DFT results

Q: What does rev-vdW-DF2 give for the reaction cyclo[CH(SiH3)CHCHCHCH]* → cyclo[CH(SiH2)CHCHCHCH]* + H* on Si-terminated hexagonal MoSi2(10-11) (remark: the saddle is mainly another motion than the bond's breaking)?
A: The length of the breaking Si-H bond in the transition state is 1.59 angstrom, the abs(ν_imag) at the TS, rigid slab is 79 cm-1, the Q_ads^TS (Bader, net) is -1.18 e and the zero-point vibrational energy correction to the forward reaction barrier is -0.03 eV.

Task: estimate the rev-vdW-DF2 result for SiH4(ads) → SiH3(ads) + H(ads) on TiSi2(111) (C54 phase, Si termination, Cl precoverage 10.3 nm⁻²) (simulation cell of 1.36 nm² in the surface plane) (remark: the layer has a lower arrangement that the search missed; the surface itself rearranges; counts from the reactant's rearranged layer; the top may be too high, as its layer is in a higher form than the reactant's; may include a further rebuilding of the surface).
Answer: length of the breaking Si-H bond in the transition state 1.88 angstrom, abs(ν_imag) at the TS, rigid slab 398 cm-1, Q_ads^TS (Bader, net) -0.05 e and zero-point vibrational energy correction to the forward reaction barrier -0.03 eV

Q: What does rev-vdW-DF2 give for SiHOC(CF3)(CHC(CF3)(O))* → SiOC(CF3)(CHC(CF3)(O))* + H* on Ir(211) (remark: the saddle has no imaginary mode on a rigid slab; the saddle is mainly another motion than the bond's breaking)?
A: The length of the breaking Si-H bond in the transition state is 1.52 angstrom, the Q_ads^TS (Bader, net) is -0.17 e and the zero-point vibrational energy correction to the forward reaction barrier is -0.01 eV.

Q: What does rev-vdW-DF2 give for the reaction cyclo[CH(SiH3)CHCHCHCH]* → cyclo[CH(SiH2)CHCHCHCH]* + H* on Si-terminated CoSi2(111) (remark: DFT didn't follow the whole path)?
A: The length of the breaking Si-H bond in the transition state is 1.52 angstrom, the abs(ν_imag) at the TS, rigid slab is 127 cm-1, the Q_ads^TS (Bader, net) is -0.74 e and the zero-point vibrational energy correction to the forward reaction barrier is -0.07 eV.

Q: What does rev-vdW-DF2 give for SiH2Cl(a) → SiHCl(a) + H(a) on the Mo(110) facet?
A: The length of the breaking Si-H bond in the transition state is 1.85 angstrom, the abs(ν_imag) at the TS, rigid slab is 381 cm-1, the Q_ads^TS (Bader, net) is -0.63 e and the zero-point vibrational energy correction to the forward reaction barrier is -0.04 eV.

Q: What does rev-vdW-DF2 give for SiH3* → SiH2* + H* on the Si-terminated NiSi2(111) surface?
A: The length of the breaking Si-H bond in the transition state is 1.59 angstrom, the abs(ν_imag) at the TS, rigid slab is 369 cm-1, the Q_ads^TS (Bader, net) is 0.02 e and the zero-point vibrational energy correction to the forward reaction barrier is -0.05 eV.

Q: What does rev-vdW-DF2 give for the reaction SiH4* + Br* → SiH3* + HBr* on Si-terminated ZrSi2(021) (axes c < a < b) (remark: a lower path, on which other bonds change too, may exist)?
A: The length of the breaking Si-H bond in the transition state is 1.94 angstrom, the H-Br bond length in the transition state (forming bond) is 1.64 angstrom, the abs(ν_imag) at the TS, rigid slab is 426 cm-1, the Q_ads^TS (Bader, net) is -0.25 e and the zero-point vibrational energy correction to the forward reaction barrier is -0.13 eV.

Task: estimate the rev-vdW-DF2 result for the reaction SiH3OC(CH3)(CHC(CH3)(O))* → SiH2OC(CH3)(CHC(CH3)(O))* + H* on Ru/Si-terminated CsCl-type RuSi(110) (remark: it probably has a faster way to split).
Answer: length of the breaking Si-H bond in the transition state 3.08 angstrom, abs(ν_imag) at the TS, rigid slab 477 cm-1, Q_ads^TS (Bader, net) -0.72 e and zero-point vibrational energy correction to the forward reaction barrier -0.07 eV

Q: What does rev-vdW-DF2 give for the reaction SiHCH2CHCH2* → SiCH2CHCH2* + H* on Si-terminated MnP-type RhSi(011) (axes b < a < c) (remark: the saddle has no imaginary mode on a rigid slab)?
A: The length of the breaking Si-H bond in the transition state is 1.73 angstrom, the Q_ads^TS (Bader, net) is -0.13 e and the zero-point vibrational energy correction to the forward reaction barrier is -0.07 eV.

Task: estimate the rev-vdW-DF2 result for SiH3I* → SiH2I* + H* on the Si-terminated TaSi2(10-12) surface (remark: it probably has a faster way to split; the saddle is mainly another motion than the bond's breaking).
Answer: length of the breaking Si-H bond in the transition state 1.51 angstrom, abs(ν_imag) at the TS, rigid slab 12 cm-1, Q_ads^TS (Bader, net) -0.02 e and zero-point vibrational energy correction to the forward reaction barrier -0.01 eV